Calculated properties

Compound, Symmetry, Case, Method, Em(Na_i) [eV]
KNaTiF6, P4/nmm, "ion: Na, by: interstitial, directions: 1", "r2SCAN (on a learned potential's structures, which DFT didn't relax again where its forces were small, with any size correction from that potential's own relaxations)", 0.52